First-principles data

Formula & Space group & Case & Functional & Result \\
\hline
ordered Ge0.5Si0.5C & P-4m2 & under biaxial strain of +2.4% in the (001) plane & PBEsol+D3(BJ) & computed minimum direct energy gap 1.690 eV \\
TaVSn2 & I4mm & - & vdW-DF3-opt1 & mean atomic volume 20.4 Å^3/atom \\